the manganese tungsten nitride Mn3WN4 (Pmn21) was studied in r²SCAN, where its modulus of rigidity equals 44 GPa and its E equals 120 GPa.
Within r²SCAN, the (0 0 1) facet of magnesium cobalt germanide MgCo2Ge2 (I4/mmm) (NM calculation) is found to have an E_vac − E_F of 3.43 eV.
the rhenium silicide Re2Si (Cmcm) was studied in r²SCAN, where its ρ_calc equals 16.32 g/cm3, its E_hull (compound itself excluded from the hull) equals 125 meV per atom, its cohesion energy equals 6.71 eV/atom and its total density of states (TDOS) at E_F equals 0.59 per eV per atom.
Within r²SCAN, Co3Cu5 intermetallic (P-3m1) is found to have a formation enthalpy of 0.01 eV/atom.
Ge2S4F (C2221) was studied in r2SCAN+rVV10, where its volume equals 22.7 Å3/atom.
In the lab, Ga (phase not stated) shows a band gap of 0 eV (a metal, no gap). Within r²SCAN, Ga (P6/mmm) is found to have a theoretical energy band gap of 0.00 eV.
Within r2SCAN+U+rVV10, the tin vanadium oxide SnV2O5 (C2/c) is found to have a ρ_calc of 5.79 g/cm3 and an E_hull (compound itself excluded from the hull) of 11 meV per atom.
Within PBEsol+DMFT at 600 K with U = 10 eV, the iron oxide Fe3O4 (Imma) (u: 10.0, double counting: following, bands: pbesol, kelvin: 600) is found to have a relative DMFT spectral weight of the magnetic ions at the poorer gap edge (taken as 0 for no gap or a gap set by a wide band) of 0.00 %.
the lithium cobalt oxide Li2CoO2 (P-3m1) was studied in HSE06, where its theoretical energy band gap equals 4.24 eV.
Ti2MoCr intermetallic (R-3m) was studied in r²SCAN, where its volume equals 15.7 Å3/atom.
Within r²SCAN, Ti2RhCu2Ge2Si2 (Pnma) is found to have a volume of 14.2 Å3/atom.
TlVF3 (P63/mmc) was studied in r²SCAN, where its ρ_calc equals 6.39 g/cm3 and its cohesion energy equals 4.43 eV/atom.
the scandium iron silicide ScFe3Si2 (P6/mmm) was studied in r²SCAN, where its modulus of rigidity equals 105 GPa and its E equals 256 GPa.
Mg19P2N10Te (P63/mmc) was studied in r²SCAN, where its formation enthalpy equals -0.85 eV/atom.
the tungsten silicide W9Si (P4/mmm) was studied in r²SCAN, where its formation enthalpy equals 0.05 eV/atom.
In experiments on FeSe2 (phase not stated), the formation enthalpy is -108.7 kJ/mol (298.15 K, derived from measured decomposition enthalpy at 857 K, decomposition calorimetry). FeSe2 (P-3m1) was studied in r2SCAN+rVV10, where its formation enthalpy equals -0.25 eV/atom.